- ordered W0.25Mo0.75Ru (#187), (11-20) slab, 5.5 Å film: DFT (PBEsol) surface energy γ 3.07 J/m2
- Ir2PtNiAl4 (#99), (1 1 0) slab, 8.3 Å film: DFT (r2SCAN) surface energy γ 1.81 J/m2
- thoreaulite (Ta2SnO6), Cr-on-Ta substitution, 1 in 8: hybrid DFT (HSE06) (remark: doubtful: it includes the strain energy of another functional's geometry) substitution energy 5.55 eV
- CaZn2AlSi (#119): DFT (r2SCAN) average volume per atom 18.1 Å³ per atom
- Fe2ZnAl (#119), (1 0 0) slab, 5.4 Å film: DFT (r2SCAN) (remark: doubtful) spin polarization near the Fermi level -35.05 %
- InGa3N3As (#8), P-on-N substitution (next to 3 Ga and 1 In), 1 in 12: DFT (r2SCAN) lattice parameter a 12.79 angstrom, b lattice parameter 3.573 angstrom, c-axis lattice parameter 6.063 angstrom, average of the 4 shortest interatomic distances from the doping site 2.359 angstrom, relative change in mean atomic volume 3.548 %
- Ir3Rh2Cu2 (#44): DFT (PBEsol) density of states within about 0.4 eV of the Fermi energy 1.073 states/eV per atom
- HfTi4NbN6 (#99), neutral Ti antisite on the Nb site, 48-atom cell, from the pure elements: hybrid DFT (HSE06) (remark: doubtful: it includes the strain energy of another functional's geometry) E_form -1.52 eV